| Formula | Space group | System | Theory | Remark | Result |
|---|---|---|---|---|---|
| PdMoP$_{2}$ | P6$_{3}$/mmc | neutral vacant phosphorus site, 32 atoms per supercell, pure elements as reference | PBEsol | - | E$_{f}$ 1.85 eV |
| Co$_{3}$Al$_{4}$(10$\bar{1}$1) surface | R$\bar{3}$m | t$_{film}$ = 3.4 Å | r2SCAN | - | electron work function 4.07 eV |
| Y$_{2}$Cr$_{2}$CSi$_{2}$(100) surface | C2/m | t$_{film}$ = 4.3 Å | r2SCAN | - | specific surface energy 1.98 J/m^2 |
| barium zinc oxysulfide(11$\bar{2}$0) surface | P3m1 | t$_{film}$ = 4.0 Å | HSE06 | - | calculated smallest direct gap 3.636 eV |
| Zr$_{5}$ScNbRh$_{5}$ | P1 | near configuration | HSEsol | doubtful: it includes the strain energy of another functional's geometry | binding energy E$_{b}$ of the defect pair (negative for attraction) -0.124 eV |
| Sc$_{6}$Cd$_{5}$Si | Cmmm | - | r2SCAN | - | E$_{form}$ -0.39 eV atom⁻¹ |
| Mn$_{2}$FeCoN$_{4}$ | I$\bar{4}$ | copper on the cobalt site, 1-in-4 replacement | HSE06 | - | average DOS within approximately ±0.4 eV of the Fermi level 0.287 states/eV per atom |
| GdSeO$_{3}$Cl(010) surface | Pnma | t$_{film}$ = 3.5 Å | HSE06 | - | ionization energy 7.92 eV |